Calculations on atomic N on CH-precovered Ir(111) (7.8 CH/nm²) (1.03 nm² cell) with rev-vdW-DF2 yield a shortest N-Ir distance (adsorbate N, surface Ir) of 1.94 Å.